First-principles data

[DFT-LDA] calcium iodide (CaI2) in Pnnm, orthorhombic (remark: doubtful: it includes the strain energy of another functional's geometry): ΔHf = -1.95 eV/atom; vs measured: CaI2 (P-3m1): formation enthalpy -535.9 kJ/mol (298 K)
[DFT (PBEsol)] CuAl in Pm-3m, cubic: ΔHf = -0.16 eV/atom; vs measured: CuAl (η2, C2/m): formation enthalpy -39.9 kJ/mol, or -0.207 eV/atom
[DFT (PBE)] AlTaP2Cl2 in P2/m, monoclinic: ΔHf = -0.40 eV/atom
[rSCAN] W2IrPt in Pmm2, orthorhombic (remark: doubtful: it includes the strain energy of another functional's geometry): ΔHf = -0.27 eV/atom
[rVV10] TaSi3C2Ge2 in P3m1, trigonal: ΔHf = 0.22 eV/atom
[DFT (PBEsol)] TaVCo6 in P-6m2, hexagonal: ΔHf = -0.22 eV/atom
[SevenNet-l3i5 (machine-learned potential)] C3Si in R3m: ΔHf = 0.50 eV/atom
[DFT (PBEsol)] In2BSbAs2 in Imm2, orthorhombic: ΔHf = 0.05 eV/atom
[DFT (PBEsol)] K2MgTiO4 in Pmm2, orthorhombic: ΔHf = -2.28 eV/atom
[PBE+U] V2Ru2O7 in Fd-3m: ΔHf = -1.82 eV/atom
[DFT (PBE)] Au2P3 in C2/m, monoclinic (remark: doubtful: it includes the strain energy of another functional's geometry): ΔHf = -0.14 eV/atom; vs measured: formation enthalpy -23.3 kcal/mol (298 K)
[r2SCAN meta-GGA] CaHfNi2C2 in P-4m2 (remark: doubtful: it includes the strain energy of another functional's geometry): ΔHf = -0.36 eV/atom
[r2SCAN meta-GGA] Co3NiSi4 in R3 (remark: doubtful: it includes the strain energy of another functional's geometry): ΔHf = -0.48 eV/atom
[DFT (PBE)] ZrSi4C5 in R3m, rhombohedral: ΔHf = -0.13 eV/atom
[DFT (PBEsol)] Pd3Au2CuSn2 in Pmm2: ΔHf = -0.29 eV/atom
[PET-OMat-S+D3(BJ) (machine-learned potential)] ordered InTe0.25Se0.5S0.25 in P3m1, trigonal, P3m1 chemical order, 12% hetero-pairs: ΔHf = -0.44 eV/atom
[r2SCAN meta-GGA] Ni3Au3Sn2 in Pm (remark: doubtful: it includes the strain energy of another functional's geometry): ΔHf = 0.00 eV/atom
[PET-MAD-S 1.6 (machine-learned potential)] WV3N4 in P-3m1, trigonal: ΔHf = -1.08 eV/atom
[DFT (PBEsol)] Ga2NSb in P3m1, trigonal: ΔHf = -0.11 eV/atom
[WC] Ag3Co in Imm2, orthorhombic: ΔHf = 0.35 eV/atom
[PET-OMat-S (machine-learned potential)] B2 AuZn: ΔHf = -0.22 eV/atom; vs measured: formation enthalpy -46.1 kJ/mol (298 K)
[SevenNet-l3i5 (machine-learned potential)] Li2NbBiO6 in R3, rhombohedral: ΔHf = -1.80 eV/atom
[SCAN] rutile HfO2 in P42/mnm (remark: doubtful: it includes the strain energy of another functional's geometry): ΔHf = -3.88 eV/atom; vs measured: HfO2 (monoclinic, P21/c): formation enthalpy -1113 kJ/mol (298 K)
[MACE-MPA-0 (machine-learned potential)] Co3Pd in P-6m2, hexagonal: ΔHf = 0.08 eV/atom